Computed values

compound & symmetry & method & result \\
\hline
Eu3GdO4Cl4 & Pmm2 & r²SCAN & magnetisation 1.37 T \\
LaZrCu & Cmcm & r²SCAN & states at the Fermi level 0.87 per eV per atom \\
murchisite (Cr5S6) & - & r²SCAN & mean interband ε2 from 800 to 2500 nm 14 \\
AgAuMnO4 & Imma & r²SCAN+U & mean spins with what they induce (Mn) 3 μB \\
C15H13MnNO5 & P-1 & r²SCAN+rVV10 & nearest neighbours (H–C) 1.08 Å; nearest neighbours (C–O) 1.26 Å; nearest neighbours (N–O) 1.32 Å; nearest neighbours (C–C) 1.38 Å; nearest neighbours (Mn–O) 2.09 Å \\
Ga2La2Mg3 & C2/m & r²SCAN & energy of formation -0.39 eV per atom \\
LaAuSbS & R-3m & r²SCAN+rVV10 & mean Bader charge (La) 1.83 e; mean Bader charge (Au) -0.87 e; mean Bader charge (Sb) 0.28 e; mean Bader charge (S) -1.24 e \\
Al2SeTh2 & R-3m & r²SCAN+rVV10 & volume 24.8 Å³ per atom \\
BaCu2SiSeS3 & P1 & r²SCAN & elastic constant (C11) 75.7 GPa; elastic constant (C12) 43.3 GPa; elastic constant (C13) 22.3 GPa; elastic constant (C22) 106 GPa; elastic constant (C23) 22.1 GPa; elastic constant (C33) 47.0 GPa \\
AlGa5 & P21/m & r²SCAN & colour CIELAB (L*) 93; colour CIELAB (a*) -2; colour CIELAB (b*) -2; colour CIELAB (C*) 2 \\
Cs2SbBr5 & I4mm & r²SCAN & r2SCAN gap without the coupling 2.78 eV \\
AsPt4Sb3Sr2 & P-4m2 & r²SCAN & interband ε2 (0.5 eV) 64; interband ε2 (0.75 eV) 37; interband ε2 (1 eV) 27; interband ε2 (1.25 eV) 26; interband ε2 (1.5 eV) 21; interband ε2 (2 eV) 12 \\